{"compound": "interstitial carbon at the 48.9° (1 4̄ 0)/(1̄0 2̄ 7) asymmetric Σ51 grain boundary in bcc Mo", "system": "123 sites prescreened with a machine-learned potential, this one at rank 1 from the most stable, 0.81 solute atoms per square nanometre", "method": "RPBE", "remark": "not checked against measurements", "energy change on moving the solute from its most stable site in bulk Mo to this site (negative if bound) [eV]": -2.38}